{"compound": "Hf₂PtSe₃Te₃", "system": "neutral V_Hf center (next to 3 Se and 3 Te) in a sheet, supercell of 27 atoms", "method": "HSE", "calculated largest eigenvalue gap in the neighborhood of the Fermi level [eV]": 0.574, "calculated HOMO-LUMO energy gap ΔEHL [eV]": 0.000}
{"compound": "hafnium vanadium oxide HfVO₄", "space_group": "C2/m", "system": "(100)-oriented surface, 18.1 Å thick film", "method": "r²SCAN", "maximum local spin moment [μ_B]": 0.798}
{"compound": "Ta₂CrS₅Se", "space_group": "Cm", "system": "Bi_Se center, on 1 of 4 sublattice sites", "method": "rVV10", "remark": "doubtful: the cell isn't fully relaxed", "average DOS within approximately ±0.4 eV of the Fermi level [states/eV per atom]": 0.456, "spin polarisation in the vicinity of the Fermi level [%]": -40.23, "net spin magnetic moment per cell [μ_B]": 6.938, "maximum local spin moment [μ_B]": 2.087}
{"compound": "AgGa₂S₃I", "space_group": "P1", "system": "neutral V_I center, supercell of 35 atoms", "method": "PBEsol+D3(BJ)", "net spin magnetic moment per cell [μ_B]": 0.998, "maximum local spin moment [μ_B]": 0.301}